{"formula": "C24H14N2O2Se2", "sg": "No. 14", "xc": "r²SCAN+D3(BJ)", "remark": "doubtful: two programs disagree under rVV10", "harmonic average of the effective mass of holes over crystal directions [m₀]": 3.491}
{"formula": "CsRbK2Cl4", "sg": "P2/m", "xc": "DFT (PBEsol)", "remark": "doubtful", "harmonic average of the effective mass of holes over crystal directions [m₀]": 1.737}
{"formula": "AcInOSe2", "sg": "No. 129", "case": "at the lattice parameters of AcInOS2", "xc": "DFT (PBEsol)", "remark": "doubtful: the gap is so narrow that the bands may be inverted", "harmonic average of the effective mass of holes over crystal directions [m₀]": 0.411}
{"formula": "InSe", "sg": "C2/m", "xc": "HSE06+D3", "harmonic average of the effective mass of holes over crystal directions [m₀]": 0.397, "experimental value": "InSe (γ, R3m): hole mass = 0.17 m_e (along c, photoluminescence)"}
{"formula": "cubic KTO", "case": "ε_biax = -0.5% in the (110) plane", "xc": "DFT (r2SCAN)", "remark": "doubtful", "harmonic average of the effective mass of holes over crystal directions [m₀]": 1.463}
{"formula": "orthorhombic ZnGeN2", "sg": "Pna21", "xc": "DFT (PBEsol)", "harmonic average of the effective mass of holes over crystal directions [m₀]": 0.509}
{"formula": "PoBiBr", "sg": "No. 156", "xc": "r²SCAN+D3(BJ)", "harmonic average of the effective mass of holes over crystal directions [m₀]": 0.819, "50th-percentile optical transition energy [eV]": 3.338}
{"formula": "C4H6N2S3", "sg": "No. 14", "xc": "DFT (LDA)", "harmonic average of the effective mass of holes over crystal directions [m₀]": 4.333}
{"formula": "YSc2AlN4", "sg": "No. 47", "xc": "optB88-vdW", "harmonic average of the effective mass of holes over crystal directions [m₀]": 0.385}
{"formula": "C4HN5", "sg": "No. 14", "xc": "r²SCAN+D3(BJ)", "harmonic average of the effective mass of holes over crystal directions [m₀]": 5.329}
{"formula": "Cu2ZnSiS2Se2", "sg": "No. 42", "case": "at 12 GPa", "xc": "DFT (PBEsol)", "harmonic average of the effective mass of holes over crystal directions [m₀]": 0.386}
{"formula": "CsInS2", "sg": "R-3m", "xc": "LAK", "remark": "doubtful", "harmonic average of the effective mass of holes over crystal directions [m₀]": 0.831}
{"formula": "R-niobium(V) oxide", "case": "ε_biax = -0.75% in the (100) plane", "xc": "r²SCAN+rVV10", "harmonic average of the effective mass of holes over crystal directions [m₀]": 1.882, "total energy per atom referenced to zero strain [meV atom⁻¹]": 1.186, "avg. in-plane stress (+ = tension) [GPa]": -1.881}
{"formula": "Al6Ge5", "sg": "R-3c", "xc": "LMBJ", "harmonic average of the effective mass of holes over crystal directions [m₀]": 0.326}
{"formula": "Sr3Bi2Te6", "sg": "No. 166", "xc": "TASK", "harmonic average of the effective mass of holes over crystal directions [m₀]": 0.547}
{"formula": "Ca2Ta2O7", "sg": "Fd-3m", "case": "+2% biaxial strain in the (001) plane", "xc": "DFT (r2SCAN)", "harmonic average of the effective mass of holes over crystal directions [m₀]": 1.755, "total energy per atom referenced to zero strain [meV atom⁻¹]": 9.519, "avg. in-plane stress (+ = tension) [GPa]": 6.024}
{"formula": "Ca4Mg2As2BiSb", "sg": "No. 8", "case": "[001] axis strained uniaxially by -0.5%", "xc": "DFT (PBEsol)", "harmonic average of the effective mass of holes over crystal directions [m₀]": 0.444, "total energy per atom referenced to zero strain [meV atom⁻¹]": 0.108, "applied uniaxial stress (σ > 0 for tension) [GPa]": -0.220}
{"formula": "AuRhS2", "sg": "No. 194", "xc": "N12", "harmonic average of the effective mass of holes over crystal directions [m₀]": 0.939, "shear modulus (VRH average) [GPa]": 35.11, "Young's modulus E in the Hill approximation [GPa]": 95.69, "single-crystal elastic constant C11 [GPa]": 148.5, "single-crystal elastic constant C12 [GPa]": 65.08}
{"formula": "wurtzite zinc oxide", "sg": "No. 186", "case": "under +1.5% shear between [11-20] and [1-100]", "xc": "DFT (LDA)", "harmonic average of the effective mass of holes over crystal directions [m₀]": 0.474, "total energy per atom referenced to zero strain [meV atom⁻¹]": 0.334, "shear stress τ [GPa]": 0.622, "experimental value": "unstrained ZnO (wurtzite, P63mc): hole mass = 0.59 m_e"}
{"formula": "MgBeMn2Te4", "sg": "Cm", "case": "+1.5% uniaxial strain along [010]", "xc": "hybrid DFT (HSE06)", "harmonic average of the effective mass of holes over crystal directions [m₀]": 0.545, "maximum spin magnetic moment on a single atom [Bohr magnetons]": 4.490}
{"formula": "In3GaAl2Sb6", "sg": "No. 8", "case": "ordering with Cm symmetry, 67% of pairs unlike", "xc": "DFT (r2SCAN)", "harmonic average of the effective mass of holes over crystal directions [m₀]": 0.092, "configurational energy (Pm ordering taken as zero) [meV atom⁻¹]": 0.283}
{"formula": "carbon disulfide", "sg": "No. 60", "case": "at 6 GPa", "xc": "SG4", "harmonic average of the effective mass of holes over crystal directions [m₀]": 0.632}
{"formula": "BaPb3S4", "sg": "No. 123", "xc": "MS0", "harmonic average of the effective mass of holes over crystal directions [m₀]": 0.172}
{"formula": "Ag2InGaO4", "sg": "No. 164", "xc": "DFT (r2SCAN)", "remark": "doubtful", "harmonic average of the effective mass of holes over crystal directions [m₀]": 1.261}
{"formula": "La2YLuO6", "sg": "Pm", "xc": "DFT (PBEsol)", "remark": "doubtful", "harmonic average of the effective mass of holes over crystal directions [m₀]": 4.965}
{"formula": "MoWN4", "sg": "No. 187", "case": "ε_biax = +3% in the (11-20) plane", "xc": "DFT (r2SCAN)", "harmonic average of the effective mass of holes over crystal directions [m₀]": 0.438, "total energy per atom referenced to zero strain [meV atom⁻¹]": 43.85, "avg. in-plane stress (+ = tension) [GPa]": 23.75}
{"formula": "Pb5Se4Te", "sg": "No. 160", "xc": "DFT (r2SCAN)", "harmonic average of the effective mass of holes over crystal directions [m₀]": 0.590}
{"formula": "SrCuSeF", "sg": "P4/nmm", "case": "-1.5% biaxial strain in the (001) plane", "xc": "DFT (PBEsol)", "remark": "doubtful", "harmonic average of the effective mass of holes over crystal directions [m₀]": 0.597}
{"formula": "Mg2La3YO8", "sg": "No. 38", "xc": "DFT (PBEsol)", "harmonic average of the effective mass of holes over crystal directions [m₀]": 1.857}
{"formula": "RbAu2PSe4", "sg": "No. 23", "case": "ε_biax = +0.75% in the (001) plane", "xc": "DFT (r2SCAN)", "harmonic average of the effective mass of holes over crystal directions [m₀]": 0.650, "total energy per atom referenced to zero strain [meV atom⁻¹]": 0.474, "avg. in-plane stress (+ = tension) [GPa]": 0.341}
{"formula": "BaPb2Hf3O9", "sg": "Cmmm", "xc": "DFT (PBEsol)", "remark": "doubtful", "harmonic average of the effective mass of holes over crystal directions [m₀]": 1.698}
{"formula": "Ca2MgTe3", "sg": "No. 71", "xc": "WC", "harmonic average of the effective mass of holes over crystal directions [m₀]": 0.329}